{"compound": "orthorhombic ordered Cs0.5Rb1.5FeO2", "space_group": "Amm2, #38", "method": "r2SCAN meta-GGA", "density [g/cm³]": 3.955, "mean distance to the nearest neighbour [Å]": 2.225, "lattice constant a [Å]": 5.809, "lattice constant b [Å]": 5.820, "lattice constant c [Å]": 14.03, "mean distance from the Fe site to its 2 nearest neighbours [Å]": 1.747}
{"compound": "tetragonal AgScSe2", "space_group": "P-42_1m, #113", "method": "r2SCAN meta-GGA", "volume [Å³ per atom]": 22.0}
{"compound": "tetragonal AsMgTl", "space_group": "P4/nmm, #129", "system": "in the MgTlSb lattice", "method": "HSE06 hybrid DFT", "calculated band gap [eV]": 0.19}
{"compound": "triclinic ordered MgAs0.5P3.5", "space_group": "P1, #1", "system": "+1% equibiaxial strain in (001)", "method": "r2SCAN meta-GGA", "lowest optical phonon at the zone centre (negative if imaginary) [cm⁻¹]": 106.0}